GGA-PBE gives a neutral vacant C site (site 2 of 3) in C3Ge2Si7 [Cm] (36-atom cell, μ_i = μ_i(pure element)) a formation enthalpy of 0.3 eV. GGA-PBEsol gives a neutral Cd-on-Te antisite in wurtzite CdTe [P63mc] (36-atom cell, Te-rich) (remark: doubtful: it includes the strain energy of another functional's geometry) a formation enthalpy of 4.1 eV. GGA-PBE gives a neutral vacant Ga site (next to 4 As) in AsGa2Sb [R3m] (32-atom cell, μ_i = μ_i(pure element)) (remark: doubtful: it includes the strain energy of another functional's geometry) a formation enthalpy of 2.4 eV. PW91 gives a neutral Y vacancy in YSc2N3 [P2/m] (24-atom cell, from the pure elements) (remark: doubtful: it includes the strain energy of another functional's geometry) a formation enthalpy of 8.8 eV. PBE+D3(BJ) gives a neutral vacant Se site (next to 3 W) in MoS2Se2W [P3m1] (24-atom cell, μ_i = μ_i(pure element)) a formation enthalpy of 2.9 eV. RPBE predicts that a neutral vacant Te site in a sheet of Hf3S2Se2Te2 (27-atom cell, μ_i = μ_i(pure element)) (remark: doubtful: it includes the strain energy of another functional's geometry) has a formation enthalpy of 2.1 eV. MACE-MPA-0 (machine-learned potential) gives neutral antisite Si on the Sn sublattice (site 2 of 2) in GeO8SiSn2 [Cmm2] (24-atom cell, μ_i = μ_i(pure element)) a formation enthalpy of -1.7 eV. PET-OMat-S (machine-learned potential) predicts that a neutral vacant Si site (site 6 of 6) in CGe5Si6 [P3m1] (36-atom cell, μ_i = μ_i(pure element)) has a formation enthalpy of 2.9 eV. MACE-MPA-0 (machine-learned potential) gives a neutral vacant S site (next to 1 Hg and 3 Zn) in Hg2S2Te3Zn3 [Cm] (30-atom cell, μ_i = μ_i(pure element)) a formation enthalpy of 1.5 eV. r²SCAN gives a neutral vacant Na site in C2Na2Pt [P-3m1] (30-atom cell, μ_i = μ_i(pure element)) a formation enthalpy of 2.3 eV. GGA-PBEsol predicts that a neutral vacant Ge site in GeO4Sn [Pmn2_1] (24-atom cell, μ_i = μ_i(pure element)) has a formation enthalpy of 11.6 eV. revTPSS predicts that a neutral vacant Sb site in AlInNSb [R3m] (28-atom cell, μ_i = μ_i(pure element)) (remark: doubtful: it includes the strain energy of another functional's geometry) has a formation enthalpy of 0.5 eV. PET-OMat-S (machine-learned potential) gives a neutral Ga interstitial in InGaAl2O6 [R3] (40-atom cell, from the pure elements) a formation enthalpy of 6.5 eV. AM05 predicts that a neutral P vacancy (next to 2 Al and 2 In) in In2AlP2Sb [Imm2] (30-atom cell, from the pure elements) (remark: doubtful: it includes the strain energy of another functional's geometry) has a formation enthalpy of 3.0 eV. LDA predicts that a neutral vacant S site (site 1 of 3) in Mo4S3Se5 [P3m1] (36-atom cell, μ_i = μ_i(pure element)) (remark: doubtful: it includes the strain energy of another functional's geometry) has a formation enthalpy of 4.0 eV. PET-OMat-S+D3(BJ) (machine-learned potential) predicts that a neutral vacant Te site (site 1 of 3) in Mo4S5Te3 [P3m1] (36-atom cell, μ_i = μ_i(pure element)) has a formation enthalpy of 2.1 eV.